Calculated properties

Calculations on strontium metaniobate (SrNb2O6) [P-31m, #162] with SevenNet-0 (machine-learned potential) yield a formation energy per atom of -2.79 eV atom⁻¹.
With optPBE-vdW, we obtain for CaCu2AsSb [P3m1, #156] a formation energy per atom of -0.37 eV atom⁻¹.